Computed values

Li2Mg (space group Cmcm, no. 63), point defect V_Mg^0, 36-atom simulation cell, Li-rich chemical potentials by GGA-PBE -> E_f 0.51 eV
W2MoPtTe8 (space group Pm, no. 6) by LDA (remark: doubtful: it includes the strain energy of another functional's geometry) -> ΔH_mix relative to WMoTe4 (P21/m) and WPtTe4 (P21/m) 37.08 meV/atom
ordered AlAs0.2Sb0.2P0.6 (space group Pm, no. 6) by GGA-PBE (remark: doubtful: it includes the strain energy of another functional's geometry) -> ΔH_mix relative to Al5AsSb4 (R3m) and Al5AsP4 (R3m) 35.77 meV/atom
YAuSn (space group P63mc, no. 186), (10-10) slab, film thickness 12.2 Å by r²SCAN (remark: doubtful: it includes the strain energy of another functional's geometry) -> surface formation energy 1.39 J m⁻²